When Bi<sub>2</sub>InO<sub>4</sub>F [C2/m] (+0.8% (001) biaxial strain) is calculated with PBEsol+D3(BJ), the E<sub>strained</sub> − E<sub>unstrained</sub> is 1.126 meV per atom and the ⟨σ<sub>∥</sub>⟩ (tension positive) is 1.603 GPa.
When AgNi<sub>8</sub>In<sub>3</sub> [R3m] (+1% (10-10) biaxial strain) is calculated with PET-OMat-S (machine-learned potential), the E<sub>strained</sub> − E<sub>unstrained</sub> is 1.464 meV per atom and the ⟨σ<sub>∥</sub>⟩ (tension positive) is 1.694 GPa.
We ran MACE-MPA-0 (machine-learned potential) on CrTe<sub>2</sub> [Pnnm] (+0.5% (001) biaxial strain) (remark: not the ground state) and found that its E<sub>strained</sub> − E<sub>unstrained</sub> is 0.437 meV per atom and its ⟨σ<sub>∥</sub>⟩ (tension positive) is 0.539 GPa.
We ran rVV10 on α-PbO [P4/nmm] (+6.75% shear strain between [100] and [001]) and found that its E<sub>strained</sub> − E<sub>unstrained</sub> is 5.167 meV per atom and its τ<sub>shear</sub> is 1.172 GPa.
When Ca<sub>3</sub>Mg [Cmcm] (uniaxial ε_[001] = +1.5%, ε<sub>⊥</sub> = 0) is calculated with MEAM (force field), the E<sub>strained</sub> − E<sub>unstrained</sub> is 1.030 meV per atom and the uniaxial stress (tension positive) is 0.580 GPa.
When La<sub>3</sub>Ni<sub>2</sub>Sn<sub>7</sub> [Cmmm] (under uniaxial strain of -2.4% in the [010] direction) is calculated with SevenNet-0 (machine-learned potential), the E<sub>strained</sub> − E<sub>unstrained</sub> is 2.526 meV per atom and the uniaxial stress (tension positive) is -1.338 GPa.
We ran PET-OMAD-S (machine-learned potential) on In<sub>6</sub>AlSb<sub>7</sub> [R3m] (under uniaxial strain of -2% in the [0001] direction) and found that its E<sub>strained</sub> − E<sub>unstrained</sub> is 3.033 meV per atom and its uniaxial stress (tension positive) is -1.372 GPa.
We ran GFN1-xTB (tight binding) on ordered Sn<sub>0.1</sub>Ge<sub>0.1</sub>Si<sub>0.8</sub> [Imm2] (under uniaxial strain of +2% in the [001] direction) and found that its E<sub>strained</sub> − E<sub>unstrained</sub> is 2.201 meV per atom and its uniaxial stress (tension positive) is 1.558 GPa.
We ran PET-OMat-S (machine-learned potential) on B7As3Sb4 [R3] (-3.6% biaxial strain in the (0001) plane, other dimensions held) and found that its E<sub>strained</sub> − E<sub>unstrained</sub> is 41.50 meV per atom and its ⟨σ<sub>∥</sub>⟩ (tension positive) is -12.24 GPa.
When Mg<sub>4</sub>SnSiO<sub>8</sub> [P3m1] (under uniaxial strain of +1% in the [1-100] direction) is calculated with rigid-ion Morse (force field), the E<sub>strained</sub> − E<sub>unstrained</sub> is -0.405 meV per atom and the uniaxial stress (tension positive) is -0.833 GPa.
We ran r2SCAN+rVV10 on TaNb2VN4 [Pmm2] (+1% biaxial strain in the (001) plane) and found that its E<sub>strained</sub> − E<sub>unstrained</sub> is 4.760 meV per atom and its ⟨σ<sub>∥</sub>⟩ (tension positive) is 7.276 GPa.
We ran DFT (r2SCAN) on TcCuF<sub>6</sub> [R-3] (+1.5% (0001) biaxial strain) and found that its E<sub>strained</sub> − E<sub>unstrained</sub> is 0.347 meV per atom and its ⟨σ<sub>∥</sub>⟩ (tension positive) is 0.690 GPa.
We ran MACE-MPA-0 (machine-learned potential) on In6WO12 [R-3] (+0.8% biaxial strain in the (10-10) plane) and found that its E<sub>strained</sub> − E<sub>unstrained</sub> is 1.150 meV per atom and its ⟨σ<sub>∥</sub>⟩ (tension positive) is 1.765 GPa.
When BaPd2AsSb [I4/mmm] (+2.25% shear strain between [001] and [110]) is calculated with PET-OMAD-S (machine-learned potential), the E<sub>strained</sub> − E<sub>unstrained</sub> is 1.368 meV per atom and the τ<sub>shear</sub> is 0.880 GPa.
When ZrTeS<sub>2</sub> [Pm] (ε<sub>biax</sub> = +3% in the (001) plane, all other strains zero) is calculated with r2SCAN+D3(BJ), the E<sub>strained</sub> − E<sub>unstrained</sub> is 13.86 meV per atom and the ⟨σ<sub>∥</sub>⟩ (tension positive) is 2.816 GPa.
When Ni<sub>4</sub>Co<sub>2</sub>AuIn<sub>3</sub> [Pm] (+0.75% (001) biaxial strain) is calculated with SevenNet-l3i5 (machine-learned potential), the E<sub>strained</sub> − E<sub>unstrained</sub> is 0.708 meV per atom and the ⟨σ<sub>∥</sub>⟩ (tension positive) is 0.936 GPa.